Computed values

DFT-r2SCAN run on Pt7Fe3(11-1) surface (#12) (remark: on (11−1), S next to Fe, H to Pt, at a higher saddle than the lowest, with the bond at 1.71 Å) finished: TS energy for H2S bond scission calculated with the r2SCAN meta-GGA = -0.495 eV
DFT-r2SCAN run on half-Heusler ScPdBi (F-43m), (100) surface (remark: on (100), S next to Pd and Sc, H to Pd, at a higher saddle than the lowest, with the bond at 1.78 Å) finished: TS energy for H2S bond scission calculated with the r2SCAN meta-GGA = -0.515 eV